r2SCAN predicts that orthorhombic BiGaO$_{3}$ (space group Pnma) has a principal component of the electric field gradient at the bismuth site of -14.3 ×10²¹ V/m², a Bi quadrupolar asymmetry parameter η$_{Q}$ of 0.12, an absolute value of the nuclear quadrupole coupling constant of bismuth of 145 MHz, a frequency of the uppermost Bi NQR line of 24.2 MHz, a principal component of the electric field gradient at the gallium site of 0.34 ×10²¹ V/m² and a Ga quadrupolar asymmetry parameter η$_{Q}$ of 0.96.
r2SCAN predicts that magnesium hafnium phosphide (MgHfP2) (space group R-3m) has a reflectivity for light of wavelength 450 nm of 32 %, a reflectivity for light of wavelength 550 nm of 50 %, a reflectivity for light of wavelength 633 nm of 55 % and a reflectivity for light of wavelength 650 nm of 54 %.